Computed values

| formula | symmetry | method | remark | electron effective mass [m_0] |
|---|---|---|---|---|
| Zn7S4Se3 | R3m | DFT-PBEsol | - | 0.14 |
| Ba2MgS2I2 | I4/mmm | TASK | - | 0.57 |
| AgGeP | R3m | BEEF-vdW | - | 0.20 |
| Ba2ZnAsP | Ima2 | DFT-r2SCAN | - | 0.49 |
| AlB3P3As | Pm | rSCAN | - | 0.35 |
| Na2LuScSeS3 | Pm | DFT-PBEsol | doubtful | 0.60 |
| InAl2P2N | I-4m2 | DFT (LDA) | - | 0.09 |
| Na5H4Cl | Immm | DFT-HSE06 | doubtful | 0.55 |
| lead niobium oxide (Pb2Nb2O7) | C2/m | DFT-PBEsol | - | 0.64 |
| Zr2Ti2PdPt3Si4 | Fmm2 | DFT-r2SCAN | - | 0.66 |
| calcium scandium gallium oxide (Ca4Sc4Ga2O13) | I-42m | DFT-PBEsol | - | 0.49 |
| zinc silicate | I-42m | HLE17 | - | 0.42 |